Simulation summary

crystal; system; functional; remark; ΔE‡ from the separately adsorbed reactants [eV]
the reaction Rh(acac)3* + O* → Rh(acac)2* + CH3C(O)2CHC(CH3)O* on Rh(100); acac: acetylacetonate; rev-vdW-DF2; "this method missed its lab check; the path may rise further; only an estimate, as no saddle converged"; 0.89